Simulation summary

| Crystal | Symmetry | Case | Method | Remark | Result | observed |
|---|---|---|---|---|---|---|
| As2S2Se | R-3m | on the lattice of Sc2S2Se | r²SCAN+D3(BJ) | - | elastic constant C13 11.43 GPa; elastic constant C33 27.30 GPa; elastic constant C44 17.16 GPa; Poisson's ratio (Hill average) 0.195 | - |
| ZnPbTe₂ | P4/mmm, tetragonal | - | SOGGA | - | elastic constant C13 25.23 GPa; elastic constant C33 108.7 GPa; elastic constant C44 14.14 GPa; Poisson's ratio (Hill average) 0.309; longitudinal speed of sound in a polycrystal 3.221 km/s; transverse speed of sound in a polycrystal 1.694 km/s | - |
| RuMoGe | P6̄m2, hexagonal | - | r2SCAN meta-GGA | - | elastic constant C13 94.08 GPa; elastic constant C33 479.8 GPa; elastic constant C44 73.86 GPa; Poisson's ratio (Hill average) 0.329; longitudinal speed of sound in a polycrystal 6.082 km/s; transverse speed of sound in a polycrystal 3.070 km/s | - |
| AlCuAg₂ | P4/mmm, tetragonal | - | GGA-PBEsol | - | elastic constant C13 119.0 GPa; elastic constant C33 139.1 GPa; elastic constant C44 65.92 GPa; Poisson's ratio (Hill average) 0.366; longitudinal speed of sound in a polycrystal 4.570 km/s; transverse speed of sound in a polycrystal 2.102 km/s | - |
| Cu₂Cr | I4/mmm, tetragonal | - | GGA-PBEsol | not the ground state; doubtful | elastic constant C13 155.4 GPa; elastic constant C33 279.3 GPa; elastic constant C44 109.5 GPa; Poisson's ratio (Hill average) 0.359; longitudinal speed of sound in a polycrystal 5.711 km/s; transverse speed of sound in a polycrystal 2.682 km/s | - |
| Hf₂ScRbO₆ | P4/mmm, tetragonal | - | GGA-PBEsol | - | elastic constant C13 46.40 GPa; elastic constant C33 381.4 GPa; elastic constant C44 45.81 GPa; Poisson's ratio (Hill average) 0.271; longitudinal speed of sound in a polycrystal 6.260 km/s; transverse speed of sound in a polycrystal 3.507 km/s | - |
| AlNi₂In | P4/mmm, tetragonal | - | GGA-PBEsol | - | elastic constant C13 125.1 GPa; elastic constant C33 200.6 GPa; elastic constant C44 83.50 GPa; Poisson's ratio (Hill average) 0.324; longitudinal speed of sound in a polycrystal 5.362 km/s; transverse speed of sound in a polycrystal 2.735 km/s | - |
| BaSrZn2 | R3m | - | r2SCAN meta-GGA | - | elastic constant C13 9.32 GPa; elastic constant C33 17.84 GPa; elastic constant C44 3.39 GPa; Poisson's ratio (Hill average) 0.330; longitudinal speed of sound in a polycrystal 2.498 km/s; transverse speed of sound in a polycrystal 1.258 km/s | - |
| Al₃Ni₅ | P3m1, trigonal | - | GGA-PBEsol | - | elastic constant C13 101.8 GPa; elastic constant C33 318.8 GPa; elastic constant C44 53.28 GPa; largest spin moment on one atom 0.635 μB; Poisson's ratio (Hill average) 0.339; longitudinal speed of sound in a polycrystal 5.997 km/s | - |
| AlAuPd₂ | P4/mmm, tetragonal | - | r2SCAN meta-GGA | - | elastic constant C13 150.1 GPa; elastic constant C33 198.0 GPa; elastic constant C44 72.52 GPa; Poisson's ratio (Hill average) 0.366; longitudinal speed of sound in a polycrystal 4.412 km/s; transverse speed of sound in a polycrystal 2.030 km/s | - |
| U₂AsN₂ | P3̄m1, trigonal | - | r2SCAN meta-GGA | - | elastic constant C13 76.95 GPa; elastic constant C33 250.1 GPa; elastic constant C44 90.35 GPa; largest spin moment on one atom 1.306 μB; Poisson's ratio (Hill average) 0.249; longitudinal speed of sound in a polycrystal 4.661 km/s | ordered moment = 1.3 μB (for U, 4.2 K) |
| Pt₅NiCr₂ | I4/mmm, tetragonal | - | GGA-PBEsol | - | elastic constant C13 193.3 GPa; elastic constant C33 374.1 GPa; elastic constant C44 147.3 GPa; largest spin moment on one atom 2.626 μB; Poisson's ratio (Hill average) 0.293; longitudinal speed of sound in a polycrystal 4.947 km/s | - |
| BiGaPt₂Hf₂ | P4̄m2, tetragonal | - | GGA-PBEsol | - | elastic constant C13 115.0 GPa; elastic constant C33 214.9 GPa; elastic constant C44 65.75 GPa; Poisson's ratio (Hill average) 0.323; longitudinal speed of sound in a polycrystal 4.055 km/s; transverse speed of sound in a polycrystal 2.075 km/s | - |
| Ga₂NiCo₂CuFe₂ | P4̄m2, tetragonal | - | GGA-PBEsol | - | elastic constant C13 180.9 GPa; elastic constant C33 237.9 GPa; elastic constant C44 111.6 GPa; largest spin moment on one atom 2.550 μB; Poisson's ratio (Hill average) 0.343; longitudinal speed of sound in a polycrystal 5.555 km/s | - |
| AuKH₃ | I4/mmm, tetragonal | - | GGA-PBEsol | - | elastic constant C13 12.55 GPa; elastic constant C33 45.30 GPa; elastic constant C44 16.60 GPa; Poisson's ratio (Hill average) 0.217; longitudinal speed of sound in a polycrystal 2.673 km/s; transverse speed of sound in a polycrystal 1.607 km/s | - |
| Ni₄Ta | R3̄m, rhombohedral | - | r2SCAN meta-GGA | - | elastic constant C13 121.1 GPa; elastic constant C33 356.9 GPa; elastic constant C44 69.54 GPa; largest spin moment on one atom 0.821 μB; Poisson's ratio (Hill average) 0.349; longitudinal speed of sound in a polycrystal 4.970 km/s | - |